Task: estimate the LAK result for the sodium bismuth sulfide(11-20) surface in #166 (d<sub>slab</sub> = 8.0 Å) (remark: doubtful: it includes the strain energy of another functional's geometry).
Answer: surface energy γ 0.38 J/m^2